DFT results

Within DFT-r2SCAN, Cu2 Mg1 Y1 (space group #194) (under 20 GPa pressure) is found to have a D(E) averaged from about 0.2 eV below to about 0.2 eV above E_F of 0.657 states/eV per atom.
Within DFT-r2SCAN, Nb1 Rh5 (space group #65) is found to have a D(E) averaged from about 0.2 eV below to about 0.2 eV above E_F of 0.759 states/eV per atom.